Computed values

compound; symmetry; system; method; remark; result
Sc4Au3In; R-3m; -; PET-MAD-S 1.6 (machine-learned potential); -; atomic volume 20.1 Å3/atom
tetragonal NbMo4; I4/m, No. 87; -; PBEsol+DMFT; -; "max. long-lived d moment (PM state) 0.088 μ_B; largest instantaneous d-electron local moment 1.752 μ_B; mass enhancement m*/m 1.095"
Sn2NiF6; P-3; (10-10) surface, 5.1 Å film; PBEsol; -; CBM depth below vacuum 5.09 eV
orthorhombic RuNi5Cu2; Immm, No. 71; -; r2SCAN; -; formation energy 0.10 eV per atom
trigonal K3Cl2I (11-20) surface; P-3m1, No. 164; 6.9 Å thick film; PBEsol; -; CBM depth below vacuum 1.65 eV
tetragonal BaMn2C2 (100) surface; I4/mmm, No. 139; 8.9 Å thick film; r2SCAN; doubtful: it includes the strain energy of another functional's geometry; E_surf 1.63 J/m2
tetragonal Cs2MgBr2Cl2; I4/mmm, No. 139; -; PBEsol; -; "stiffness matrix element C33 32.06 GPa; stiffness matrix element C44 3.80 GPa; highest Gamma-point phonon wavenumber of the calculated cell 237.1 cm-1; ΔH_mix relative to Cs2MgCl4 (I4/mmm) and Cs2MgBr4 (I4/mmm) -13.54 meV/atom; isotropic Poisson ratio (VRH) 0.308; longitudinal wave speed cL in a polycrystal 2.821 km s⁻¹"
tetragonal SrNiGeN; P4/nmm, No. 129; -; r2SCAN; -; "cell length a 3.792 Å; lattice parameter c 9.081 Å; density 5.926 g cm⁻³; avg. NN distance rNN 2.146 Å; minimum nearest-neighbour distance 1.814 Å"
rhombohedral Ru3Sn2S2; R-3m, No. 166; neutral tin on the ruthenium site, relative to the pure elements, supercell of 28 atoms; r2SCAN+SOC; doubtful: it includes the strain energy of another functional's geometry; E_f 1.10 eV
monoclinic Li2MnBr5; Cm, No. 8; cadmium-for-manganese substitution, 1-in-4 replacement; LDA+U; -; "net μ_spin per cell 3 μ_B; maximum atom-resolved spin moment 4.059 μ_B"
rhombohedral Al4Ti3O12; R-3, No. 148; -; r2SCAN; -; atomic volume 9.3 Å3/atom
monoclinic Sr2CrNbO6; C2/m, No. 12; nitrogen-for-oxygen substitution (5-fold site), 1-in-18 replacement; r2SCAN+rVV10; "not the ground state; doubtful: it includes the strain energy of another functional's geometry"; energy of substitution 4.46 eV
hexagonal LaPtSb; P63mc, No. 186; neutral interstitial lanthanum, cell size N_atoms = 24; PBEsol; -; density of electronic states g(E) within roughly 0.4 eV on either side of the Fermi level 0.467 states/eV per atom
trigonal YScSb2 (10-10) surface; P-3m1, No. 164; 14.5 Å thick film; HSE06; doubtful: it includes the strain energy of another functional's geometry; E_surf 0.88 J/m2
TiS2I2; -; vanadium-for-titanium substitution in a sheet, 1-in-8 replacement; HSE06; -; "calculated largest gap near EF 1.798 eV; calculated gap between the highest occupied and lowest unoccupied levels 1.798 eV; net μ_spin per cell 1 μ_B; maximum atom-resolved spin moment 1.421 μ_B"
monoclinic In2Sb2Ga2Te9; C2/m, No. 12; -; rev-vdW-DF2; -; mean bond length at the In site for 6-fold coordination 3.088 Å